Calculated properties

Q: What does HSE06 give for CaCdSe2 in P4/nmm?
A: The computed minimum direct energy gap is 2.29 eV and the computed SOC-corrected band gap is 1.87 eV.

Task: estimate the r2SCAN result for AgBS2 in I-42d.
Answer: bulk modulus 99 GPa

Task: estimate the r2SCAN result for the (001) surface of Pr5As4S in I4/m.
Answer: work function Φ 3.3 eV

Task: estimate the r2SCAN result for Tl2PbO4 in Fd-3m.
Answer: bulk modulus 112 GPa

Task: estimate the HSE06 result for Y2ZnS4 in Pnma.
Answer: computed band-gap energy 3.4 eV

Task: estimate the HSE06 result for AgZn2AlSe4 in I-42m.
Answer: computed band-gap energy 2.2 eV

Q: What does r2SCAN give for RbAlP in C2/m?
A: The bulk modulus is 32 GPa.

Task: estimate the r2SCAN+rVV10 result for CsSb2F7 in C2/c.
Answer: highest Γ-point phonon frequency without LO–TO splitting 555 cm^-1, Raman scattering efficiency of the strongest peak in the 120–400 cm⁻¹ range 15.1 10⁻⁹ per cm and steradian, area of the dominant Raman band in the 120–400 cm⁻¹ window normalised to the whole-spectrum area 5 % and combined scattering efficiency of all Raman peaks from 120 to 400 cm⁻¹ (longitudinal optical phonons omitted) 77.0 10⁻⁹ per cm and steradian

Task: estimate the HSE06 result for Cu3PSe2S2 in C2 (temperature: 300).
Answer: lattice thermal conductivity along the c axis at room temperature (BTE, HSE06) 2.27 W/(m K)

Q: What does r2SCAN give for a (201) slab of Ca3MgTe4 in Cmmm?
A: The ionization energy is 5.0 eV.

Q: What does HSE06 give for NaCl-type mercury polonide?
A: The net magnetic moment μ is 0.0 Bohr magnetons per atom.

Task: estimate the QSGW result for wolframite InTaO4 in P2/c.
Answer: computed band-gap energy 6.9 eV

Q: What does r2SCAN give for the (221) surface of A15 Mo3Os in Pm-3n?
A: The work function Φ is 4.3 eV.

Task: estimate the r2SCAN result for the (01-18) surface of Ge5Te6 in R-3m (remark: perhaps lowered by a distortion).
Answer: surface energy 0.2 J/m^2

Q: What does r2SCAN give for Cr5Se6S2 in C2/m?
A: The average volume per atom is 20 Å3/atom.

Task: estimate the r2SCAN result for Ag3Mo3O9(AsO4) in P-1.
Answer: absorption length at 30.4 nm (TDDFT) 15.2 nm, absorption length at 58.4 nm (TDDFT) 9.6 nm, reflectivity at 30.4 nm (TDDFT) 0.73 % and reflectivity at 58.4 nm (TDDFT) 5.7 %

Q: What does r2SCAN+U give for Cu3Mn3O8 in P43212?
A: The average volume per atom is 10 Å3/atom.

Q: What does r2SCAN give for the (102) surface of Bi2MgO5 in Pbca?
A: The surface energy is 0.9 J/m^2.

Q: What does r2SCAN give for Ti5C4N in R-3m?
A: The crystallographic density Dx is 5.00 g cm⁻³, the ΔE vs. competing phases is 8 meV/atom, the cohesive energy of the solid is 7.06 eV per atom and the density of states at the Fermi energy is 0.20 per eV per atom.

Task: estimate the r2SCAN result for GaAlP2 in P-4m2.
Answer: crystallographic density Dx 3.23 g cm⁻³, ΔE vs. competing phases 4 meV/atom and cohesive energy of the solid 3.93 eV per atom

Task: estimate the r2SCAN+rVV10 result for Ho2S3 in R-3c.
Answer: average volume per atom 25 Å3/atom

Q: What does r2SCAN give for the (102) surface of Zn4O3Te in I-42m?
A: The ionization energy is 5.7 eV.

Q: What does r2SCAN give for a (110) slab of Sr4GeN4 in C2/c?
A: The surface energy is 0.9 J/m^2.

Task: estimate the Boltzmann equation in r2SCAN, with La's mass set to 87.6 result for La2Sc2Ga2O in I4/mmm (temperature: 300, mass of: La, mass: 87.6) (remark: without scattering by electrons; metallic, and in good metals electrons carry most of the heat; the lattice part leaves out scattering by electrons, so may be too high).
Answer: average lattice thermal conductivity at room temperature (BTE, r2SCAN) with the atomic mass of one element changed 8.04 W/(m K), r2SCAN Boltzmann-transport lattice thermal conductivity κl along the best-conducting direction at room temperature after mass substitution on one element 10.58 W/(m K), lattice thermal conductivity along the least conductive direction at room temperature (BTE, r2SCAN, one element's atomic mass modified) 2.96 W/(m K), κL,max/κL,min at room temperature (r²SCAN, BTE, mass of one element modified) 3.57, mean phonon thermal conductivity of the isotopically pure crystal at room temperature from the Boltzmann transport equation in r2SCAN, with the mass of one element altered 8.12 W/(m K) and κph,a (300 K, r2SCAN BTE, modified mass for one atomic species) 10.58 W/(m K)